Calculated properties

ZrNi3Ga2 (P63/mmc) was studied in r²SCAN, where its interband ε2 (0.5 eV) equals 77, its interband ε2 (0.75 eV) equals 42, its interband ε2 (1 eV) equals 26, its interband ε2 (1.25 eV) equals 19, its interband ε2 (1.5 eV) equals 18 and its interband ε2 (2 eV) equals 18.
Within r2SCAN shifted to the HSE06 gap, type-d KCuF3 is found to have an onset of direct absorption at 1 per μm of 4.46 eV, a theoretical onset above band gap of 0.04 eV, an onset of direct absorption at 10 per μm of 4.46 eV, a direct absorption at 589 nm of 0.00 per μm and an efficiency of an ideal solar cell 0.5 μm thick by direct absorption of 0.0 %.
Within r²SCAN, YZr2In (Cmcm) is found to have an interband ε2 (3 eV) of 12 and an interband ε2 (5 eV) of 7.5.
Within r²SCAN, Na3Cu2US6 (C2/m) is found to have a sizes of spin moments (with spin-orbit coupling, Cu) of 0.22 μB and a net spin moment (with spin-orbit coupling) of 0.97 μB per formula unit.
Within r²SCAN, YTiSb (P4/nmm) is found to have a theoretical band gap of 0.00 eV.
Within r²SCAN, RhCu5Zn6 (Cmmm) is found to have a field gradient Vzz (Rh) of -2.16 ×10²¹ V/m² and a field gradient's asymmetry (Rh) of 0.70.
Within r²SCAN, AgAu2In2 (P4/mbm) is found to have a permittivity at 633 nm (ε1) of -25 and a permittivity at 633 nm (ε2) of 16.
La2CoIr3Ge4 (P-4m2) was studied in r²SCAN, where its bulk modulus equals 147 GPa.
Sr2SbCl (I41/amd) was studied in r2SCAN+rVV10, where its quadrupole coupling size (Sb) equals 29.0 MHz, its highest NQR line (Sb) equals 8.69 MHz, its field gradient Vzz (Cl) equals 0.35 ×10²¹ V/m², its field gradient's asymmetry (Cl) equals 0.00, its quadrupole coupling size (Cl) equals 0.689 MHz and its highest NQR line (Cl) equals 0.344 MHz.
V4Ru4Pt5 (I4/m) was studied in r²SCAN, where its electrons per atom (filled shells, V 3d) equals 3.8, its band centre from the Fermi level (filled shells, V 3d) equals -2.20 eV, its electrons per atom (filled shells, Ru 4d) equals 7.3, its band centre from the Fermi level (filled shells, Ru 4d) equals -2.87 eV, its electrons per atom (filled shells, Pt 5d) equals 8.9 and its band centre from the Fermi level (filled shells, Pt 5d) equals -4.27 eV.
SrRhZnSi2 (I-4m2) was studied in r²SCAN, where its states at the Fermi level per eV per atom of its element (Sr 4d) equals 0.47, its states at the Fermi level per eV per atom of its element (Rh 4d) equals 0.88, its states at the Fermi level per eV per atom of its element (Zn 3d) equals 0.025 and its states at the Fermi level per eV per atom of its element (Si 3p) equals 0.44.
FeTiO3 (Cc) was studied in r2SCAN+U, where its elastic constant (C46) equals 8.4 GPa.
BaCu2Ga (P63/mmc) was studied in r²SCAN, where its absorption of a small sphere in water (400 to 700 nm) equals 35 μm²/μm³ and its absorption of a small sphere in water (700 to 1350 nm) equals 5.6 μm²/μm³.
Tl3Np2VSe6 (C2/m) was studied in r2SCAN+rVV10, where its volume equals 27.7 Å³/atom.
Zr4Fe4Ge7 (I4/mmm) was studied in r²SCAN, where its formation energy equals -0.51 eV/atom.
Within r2SCAN shifted to the HSE06 gap, K3NaH4 (Cmmm) is found to have a refractive index at long wavelengths of 1.60, an electronic permittivity of 2.57, a refractive index at 589 nm of 1.65, a birefringence at long wavelengths of 0.002, a birefringence at 589 nm of 0.003 and a Abbe number of 18.
Within r2SCAN shifted to the HSE06 gap, La6FeSn2S14 (P3) is found to have a refractive index at 589 nm (across c) of 2.47 and a refractive index at 589 nm (along c) of 2.45.
Within r²SCAN, Al4GeS4 (Pa-3) is found to have a mean electron effective mass of 0.85 m_e.
Within HSE, Gd2Ge2O7 (P1) is found to have a theoretical least direct gap of 5.64 eV.
C9H10CoO9 (P-1) was studied in HSE, where its theoretical least direct gap equals 3.79 eV.
LaGa3 (C2/m) was studied in r²SCAN, where its mean interband ε2 from 800 to 2500 nm equals 37.
PdPtCuSn (F-43m) was studied in r²SCAN, where its mean Bader basin volume (Pd) equals 16.3 Å³, its mean Bader basin volume (Pt) equals 19.5 Å³, its mean Bader basin volume (Cu) equals 11.4 Å³ and its mean Bader basin volume (Sn) equals 14.8 Å³.
SrPb2CrCl8 (P2/m) was studied in HSE, where its sizes of the largest moments within atomic spheres (Cr) equals 3.49 μB.
SrMnAsO6 (P312) was studied in r2SCAN+U, where its electrons per atom (filled shells, Mn 3d) equals 4.8, its band centre from the Fermi level (filled shells, Mn 3d) equals -3.74 eV, its electrons per atom (filled shells, As 4s) equals 0.6, its band centre from the Fermi level (filled shells, As 4s) equals -8.79 eV, its electrons per atom (filled shells, As 4p) equals 1.1 and its band centre from the Fermi level (filled shells, As 4p) equals -5.17 eV.
FeMo2S4 (C2/c) was studied in r²SCAN, where its electrons per atom (filled shells, Fe 3d) equals 6.4, its band centre from the valence band top (filled shells, Fe 3d) equals -3.21 eV, its electrons per atom (filled shells, Mo 4d) equals 5.2, its band centre from the valence band top (filled shells, Mo 4d) equals -3.26 eV, its electrons per atom (filled shells, S 3p) equals 4.5 and its band centre from the valence band top (filled shells, S 3p) equals -4.47 eV.
Within r2SCAN+rVV10 shifted to the HSE06 gap, Ca5Sb4 (Cmce) is found to have a theoretical onset above band gap of 0.52 eV, an onset of direct absorption at 10 per μm of 2.21 eV, a direct absorption at 589 nm of 6.4 per μm and an efficiency of an ideal solar cell 0.5 μm thick by direct absorption of 3.6 %.
YMgCuAg (F-43m) was studied in r²SCAN, where its bulk modulus equals 73 GPa.
ScPdPtGa (F-43m) was studied in r²SCAN, where its interband ε2 (3 eV) equals 8.0 and its interband ε2 (5 eV) equals 9.3.
Measurements on CuAlS2 (chalcopyrite, I-42d) find a refractive index of 2.4. CuAu-ordered CuAlS2 was studied in r2SCAN shifted to the HSE06 gap, where its refractive index at long wavelengths equals 2.37, its electronic permittivity equals 5.61, its refractive index at 589 nm equals 2.48, its birefringence at long wavelengths equals 0.064, its birefringence at 589 nm equals 0.075 and its Abbe number equals 16.
Ca4PdO6 (R-3c) was studied in r²SCAN, where its bulk over shear modulus equals 1.98, its longitudinal sound speed equals 6.81 km/s, its transverse sound speed equals 3.74 km/s, its mean sound speed equals 4.17 km/s, its Debye temperature equals 533 K and its minimum lattice thermal conductivity equals 1.5 W/(m K).
Within r²SCAN, AuCrSnSe3 (Cmcm) is found to have a mean Bader basin volume (Au) of 24.9 Å³, a mean Bader basin volume (Cr) of 11.4 Å³, a mean Bader basin volume (Sn) of 21.2 Å³ and a mean Bader basin volume (Se) of 27.3 Å³.
Within HSE, AlRhNpO6 (P42nm) is found to have a theoretical band gap of 2.31 eV.